Computed values

[r²SCAN on r²SCAN+rVV10 geometries] bare GaN(10-10), O atom (in O4Ru; bonded to Ru, and to Ga of the surface) of reacted RuO4 (split into O3Ru (on Ga and N) and O (on Ga)), coverage 1.01 per nm² (remark: other products may be lower): Bader charge of O (ground state) = -0.89 e
[ωB97X-D3(BJ)] gas-phase reaction MoH2Cp2 + SiH(OSiH3)3 → MoH(Si(OSiH3)3)Cp2 + H2, second reactant: a molecular model of a hydride; surface modeled: silica: activation entropy at 298 K and 1 bar (from separated reactants, singlet path) = -176.7 J/(mol K), zero-point contribution to the activation enthalpy (from separated reactants, singlet path) = -9.1 kJ/mol
[rev-vdW-DF2] reaction Ru(Me-amd)2(CO)2(g) + 4 (CH3)2NNH2(g) → Ru(s) + 4 CH3NCH2(g) + 8 HCN(g) + 2 CO(g) + 11 H2(g), Me-amd: N,N'-dimethylacetamidinate (remark: this method missed its lab check, putting depositions too far uphill): reaction free energy with each gas at 1 bar (200 °C) = 0.03 eV
[HISS] near-interface V_As plus O for Al2O3 on Ga-terminated GaAs(001), 1.7 Å below interface 1 on the GaAs side, top Al2O3/cation-terminated GaAs(001) interface (remark: one site in one model; the defect moves or rebonds away from this site; not checked against measurements): binding energy (positive if bound) relative to a free O atom (Fermi level at the CBM of GaAs) = 4.72 eV
[r²SCAN with half a core hole] amorphous 3:2:1 indium-gallium-zinc oxide, O atom (neighbours Ga at 1.80 Å (which has 4 O), Ga at 1.89 Å (3 O), Zn at 1.94 Å (4 O); 3.0 Å from the defect) at an O vacancy (charge 0; the missing O was bonded to 1 In, 1 Ga and 1 Zn; nearest metals Zn at 1.5 Å, Ga at 1.7 Å, In at 2.5 Å, In at 3.1 Å and Ga at 3.4 Å), broadening width 1 eV, energies corrected to reproduce the experimental peak in ZnO (remark: such values missed their lab check; a learned potential made the glass): onset of the O K-edge absorption (where the cross-section reaches 0.25 Mb) = 532.40 eV, centroid of the O K-edge absorption (over 528 to 548 eV) = 539.35 eV, peak energy of the O K-edge absorption (the only peak) = 537.9 eV
[DLPNO-CCSD(T)/CBS//B3LYP-D4 plus ωB97M-V/SMD solvation] OH⁻ attack on the Si-Si bond of SiF3-SiH2PH2 in water (cluster model of P-doped silicon), 3 additional explicit water molecules, 1 M etchant, associative mechanism (remark: this method missed its lab check; in ωB97M-V/SMD it lies below a neighboring minimum, so is no barrier from that side): Gibbs energy of the third transition state relative to the separated reactants (2 H transfers, 25 °C) = -11.1 kJ/mol
[rev-vdW-DF2] AlH(CH3)F* dissociation to AlH(CH3)* + F* on the RuAl(110) surface exposing both Al and Ru (remark: this method puts whole depositions too far uphill): reaction energy (each species adsorbed separately) = 0.50 eV
[r²SCAN+rVV10] α-AlF3(11-20) slab, top Al atom (originally bonded to 5 F) carrying 2 CO, surface unit cell of 1.39 nm² (remark: a state may be metastable): Bader charge of the Al atom = 2.62 e, total Bader charge of the ligands = 0.02 e, outward displacement of the Al atom = 0.00 Å, length of the Al atom's shortest bond to the surface = 1.74 Å, number of the Al atom's remaining bonds to the surface = 4
[HSE06-D3(BJ) on r²SCAN+rVV10 geometries] one C atom on free-standing graphene with a V2 defect (remark: barely checked against measurements; a lower site may be missing): binding energy (at its deepest site, against the free atom, positive if bound) = 8.12 eV, energy relative to an adatom on the pristine sheet (at its deepest site) = -7.15 eV
[DD-r²SCAN] monoclinic HfO2 [P21/c], Ca on Hf's site next to S on O's site, in its lowest form at each charge (remark: not checked against measurements): lowest principal value of the elastic dipole (positive if it expands the crystal) (charge -2, Fermi level at the valence band top) = 4.7 eV, middle principal value of the elastic dipole (positive if it expands the crystal) (charge -2, Fermi level at the valence band top) = 21.8 eV, highest principal value of the elastic dipole (positive if it expands the crystal) (charge -2, Fermi level at the valence band top) = 34.3 eV
[r2SCAN] 4H-SiC [P63mc], C on Si's site next to Mg on Si's site, in its lowest form at each charge (remark: not checked against measurements): transition level above valence band (-1/-2) = 1.24 eV, pressure coefficient of the transition level's height above the valence band (-1/-2) = 3 meV/GPa, pressure coefficient of the transition level's depth below the conduction band (-1/-2) = 0 meV/GPa
[HSE06] N vacancy near the interface of SiO2 on Si3N4 (model 2), interface 2, depth 2.2 Å into a-Si3N4, 3 silicon neighbors (remark: one site in one model): net spin moment (charge state -1) = 0.00 μB, shortest distance across the vacancy, Si-Si (charge state -1) = 2.39 Å
[r²SCAN+rVV10] Y2Si2O7 with an amorphous structure, one triplet O2 molecule, most stable site in a single supercell, center 2.4 Å from the nearest unperturbed host atom, shortest guest–host distance d(O–Y) = 2.65 Å, static (remark: a learned potential made the glass; the search can miss sites where the gas takes an electron or reacts): Bader charge of the molecule = -0.07 e, share of the free molecule's spin that stays on it = 0.96, bond length in the molecule = 1.225 Å, largest displacement of an atom of the glass = 0.24 Å, strain energy of the glass = 0.11 eV
[ωB97M-V/C-PCM//B3LYP-D4 with no outer waters] [Ni(H2PO4)2(H2O)4](aq) + H2PO4⁻(aq) ⇌ [Ni(H2PO4)3(H2O)3]⁻(aq) + H2O, ligand, in any protonation state: phosphate (remark: the same calculation in ωB97M-V/SMD missed its lab check): log10 of the binding constant at 25 °C = 5.4
[r2SCAN] non-crystalline Ga-Zn oxide of metal composition Ga:Zn = 1:2, O atom (of a hydroxyl; neighbours Ga at 1.92 Å (which has 4 O), Zn at 2.01 Å (4 O), Zn at 2.28 Å (5 O); H at 1.025 Å; 1.02 Å from the defect) at interstitial H (charge +1; as a hydroxyl; nearest metals Ga at 2.2 Å, Ga at 2.4 Å, Zn at 2.5 Å, Zn at 2.7 Å and Zn at 2.9 Å) (remark: not checked against measurements; a learned potential made the glass; without the cell's charged background, about 0.2 eV higher per unit of positive charge; with the core hole its sign may differ): initial-state O 1s binding-energy shift (relative to its element's mean in the defect-free film) = 0.64 eV, initial-state O 1s binding-energy shift (relative to the same atom without the defect) = 1.44 eV
[r²SCAN+rVV10] pyridine adsorbed on α-cristobalite SiO2(101) with 4.9 Si-H per nm², molecular adsorption, coverage 0.61 nm⁻²: net Bader charge on the adsorbate = 0.01 e, vacuum level shift on adsorption = -0.28 eV